DFT results

compound	space group	functional	remark	energy of mixing from CuCrSnSe4 and AgCrSnSe4 in the Imma structure [meV/atom]
orthorhombic CuAgCr₂Sn₂Se₈	No. 44	DFT (LDA)	doubtful: it includes the strain energy of another functional's geometry	5.966